Calculated properties

When monoclinic Y2CuB4O10 in P2_1/c, no. 14 (at T = 300 K) is calculated with r2SCAN meta-GGA, the heat-carrier mean free path (median) is 54 nm, the median group speed of heat-conducting phonon modes is 4.2 km s⁻¹ and the κ-weighted median phonon relaxation time is 14 ps.

When orthorhombic FrZnI3 in Cmc2_1, no. 36 (at T = 300 K) is calculated with r2SCAN+rVV10, the heat-carrier mean free path (median) is 4.1 nm, the median group speed of heat-conducting phonon modes is 0.96 km s⁻¹ and the κ-weighted median phonon relaxation time is 3.9 ps.

We ran r2SCAN meta-GGA on monoclinic LaAs2P3 in P2_1/m, no. 11 (at T = 300 K) and found that its heat-carrier mean free path (median) is 12 nm, its median group speed of heat-conducting phonon modes is 2.2 km s⁻¹ and its κ-weighted median phonon relaxation time is 6.4 ps.

We ran r2SCAN meta-GGA on half-Heusler ZrNiGe (at T = 300 K) and found that its heat-carrier mean free path (median) is 46 nm, its median group speed of heat-conducting phonon modes is 3.1 km s⁻¹ and its κ-weighted median phonon relaxation time is 13 ps.

When NaSi3BO8 in P-1 (at 300 K) is calculated with r2SCAN meta-GGA, the heat-carrier mean free path (median) is 33 nm, the median group speed of heat-conducting phonon modes is 3.7 km s⁻¹ and the κ-weighted median phonon relaxation time is 6.9 ps.

We ran r2SCAN+U on monoclinic Ba2CrO4 in P2_1/c, no. 14 (at T = 300 K) and found that its heat-carrier mean free path (median) is 4.3 nm, its median group speed of heat-conducting phonon modes is 2.0 km s⁻¹ and its κ-weighted median phonon relaxation time is 2.1 ps.

When Mn3PS8 in R-3m (at 300 K) is calculated with r2SCAN+rVV10, the heat-carrier mean free path (median) is 84 nm, the median group speed of heat-conducting phonon modes is 3.6 km s⁻¹ and the κ-weighted median phonon relaxation time is 20 ps.

We ran r2SCAN meta-GGA on λ-LaBO3 (at T = 600 K) and found that its heat-carrier mean free path (median) is 7.1 nm, its median group speed of heat-conducting phonon modes is 2.8 km s⁻¹ and its κ-weighted median phonon relaxation time is 2.4 ps.

We ran r2SCAN meta-GGA on monoclinic Eu3(BO3)2 in C2/c, no. 15 (at T = 600 K) and found that its heat-carrier mean free path (median) is 12 nm, its median group speed of heat-conducting phonon modes is 2.1 km s⁻¹ and its κ-weighted median phonon relaxation time is 4.7 ps.

We ran r2SCAN meta-GGA on cubic Co20Al3B6 in Fm-3m, no. 225 (at T = 600 K) and found that its heat-carrier mean free path (median) is 18 nm, its median group speed of heat-conducting phonon modes is 3.4 km s⁻¹ and its κ-weighted median phonon relaxation time is 4.1 ps.

When orthorhombic RbGd2CuSe4 in Cmcm, no. 63 (at T = 600 K) is calculated with r2SCAN+rVV10, the heat-carrier mean free path (median) is 16 nm, the median group speed of heat-conducting phonon modes is 1.8 km s⁻¹ and the κ-weighted median phonon relaxation time is 7.8 ps.

We ran r2SCAN+rVV10 on triclinic Ba2Se3S in P1, no. 1 (at T = 300 K) and found that its heat-carrier mean free path (median) is 18 nm, its median group speed of heat-conducting phonon modes is 1.7 km s⁻¹ and its κ-weighted median phonon relaxation time is 9.4 ps.

We ran r2SCAN+U on Ca2MnSbO6 in P-1 (at 300 K) and found that its heat-carrier mean free path (median) is 35 nm, its median group speed of heat-conducting phonon modes is 3.7 km s⁻¹ and its κ-weighted median phonon relaxation time is 8.3 ps.

We ran r2SCAN+rVV10 on orthorhombic Al3Te3I in Pnma, no. 62 (at T = 600 K) and found that its heat-carrier mean free path (median) is 10 nm, its median group speed of heat-conducting phonon modes is 1.3 km s⁻¹ and its κ-weighted median phonon relaxation time is 7.2 ps.

We ran r2SCAN meta-GGA on orthorhombic SrCuO2 (at T = 300 K) and found that its heat-carrier mean free path (median) is 32 nm, its median group speed of heat-conducting phonon modes is 3.2 km s⁻¹ and its κ-weighted median phonon relaxation time is 9.6 ps.

When trigonal Li3GdP2 in P-3m1, no. 164 (at T = 600 K) is calculated with r2SCAN meta-GGA, the heat-carrier mean free path (median) is 17 nm, the median group speed of heat-conducting phonon modes is 3.0 km s⁻¹ and the κ-weighted median phonon relaxation time is 5.1 ps.

When VP2O7 in C2/c (at 300 K) is calculated with r2SCAN+U, the heat-carrier mean free path (median) is 40 nm, the median group speed of heat-conducting phonon modes is 3.2 km s⁻¹ and the κ-weighted median phonon relaxation time is 11 ps.

When rhombohedral CdSnAsP in R3m, no. 160 (at T = 600 K) is calculated with r2SCAN+rVV10, the heat-carrier mean free path (median) is 74 nm, the median group speed of heat-conducting phonon modes is 2.0 km s⁻¹ and the κ-weighted median phonon relaxation time is 37 ps.

When rhombohedral TlSmTe2 in R-3m, no. 166 (at T = 300 K) is calculated with r2SCAN+rVV10, the heat-carrier mean free path (median) is 17 nm, the median group speed of heat-conducting phonon modes is 1.4 km s⁻¹ and the κ-weighted median phonon relaxation time is 11 ps.

We ran r2SCAN+rVV10 on Cu2ZnSnTe3Se in Cm (at 300 K) and found that its heat-carrier mean free path (median) is 140 nm, its median group speed of heat-conducting phonon modes is 1.9 km s⁻¹ and its κ-weighted median phonon relaxation time is 60 ps.

When CoRu7 in P-6m2 (at 600 K) is calculated with r2SCAN meta-GGA, the heat-carrier mean free path (median) is 12 nm, the median group speed of heat-conducting phonon modes is 2.3 km s⁻¹ and the κ-weighted median phonon relaxation time is 5.9 ps.

When tetragonal GdSF in P4/nmm, no. 129 (at T = 600 K) is calculated with r2SCAN meta-GGA, the heat-carrier mean free path (median) is 10 nm, the median group speed of heat-conducting phonon modes is 2.6 km s⁻¹ and the κ-weighted median phonon relaxation time is 3.5 ps.

When orthorhombic BiSeI in Pnma, no. 62 (at T = 300 K) is calculated with r2SCAN+rVV10, the heat-carrier mean free path (median) is 11 nm, the median group speed of heat-conducting phonon modes is 1.1 km s⁻¹ and the κ-weighted median phonon relaxation time is 9.5 ps.

We ran r2SCAN meta-GGA on tetragonal Gd2Pd2O5 in P4_2/m, no. 84 (at T = 600 K) and found that its heat-carrier mean free path (median) is 25 nm, its median group speed of heat-conducting phonon modes is 3.0 km s⁻¹ and its κ-weighted median phonon relaxation time is 7.8 ps.

When tetragonal Al2AsP in I-42d, no. 122 (at T = 600 K) is calculated with r2SCAN meta-GGA, the heat-carrier mean free path (median) is 180 nm, the median group speed of heat-conducting phonon modes is 3.6 km s⁻¹ and the κ-weighted median phonon relaxation time is 45 ps.

We ran r2SCAN+rVV10 on orthorhombic RbAlSe2 in Fddd, no. 70 (at T = 300 K) and found that its heat-carrier mean free path (median) is 4.4 nm, its median group speed of heat-conducting phonon modes is 1.9 km s⁻¹ and its κ-weighted median phonon relaxation time is 2.1 ps.

When RaAl4S7 in Pmn21 (at 300 K) is calculated with r2SCAN meta-GGA, the heat-carrier mean free path (median) is 4.3 nm, the median group speed of heat-conducting phonon modes is 1.7 km s⁻¹ and the κ-weighted median phonon relaxation time is 3.0 ps.

When orthorhombic MnB4 in Pnnm, no. 58 (at T = 600 K) is calculated with r2SCAN meta-GGA, the heat-carrier mean free path (median) is 37 nm, the median group speed of heat-conducting phonon modes is 6.6 km s⁻¹ and the κ-weighted median phonon relaxation time is 5.9 ps.

We ran r2SCAN meta-GGA on monoclinic Gd4B4O11F2 in C2/c, no. 15 (at T = 300 K) and found that its heat-carrier mean free path (median) is 14 nm, its median group speed of heat-conducting phonon modes is 2.5 km s⁻¹ and its κ-weighted median phonon relaxation time is 5.4 ps.

When trigonal BaSr2S3 in P-3m1, no. 164 (at T = 300 K) is calculated with r2SCAN+rVV10, the heat-carrier mean free path (median) is 42 nm, the median group speed of heat-conducting phonon modes is 2.4 km s⁻¹ and the κ-weighted median phonon relaxation time is 19 ps.

We ran r2SCAN meta-GGA on Na4Ga3Ge3O12I in P-43n (at 300 K) and found that its heat-carrier mean free path (median) is 68 nm, its median group speed of heat-conducting phonon modes is 2.0 km s⁻¹ and its κ-weighted median phonon relaxation time is 18 ps.

When orthorhombic BaSrZnP2 in Cmc2_1, no. 36 (at T = 600 K) is calculated with r2SCAN+rVV10, the heat-carrier mean free path (median) is 9.4 nm, the median group speed of heat-conducting phonon modes is 2.3 km s⁻¹ and the κ-weighted median phonon relaxation time is 4.2 ps.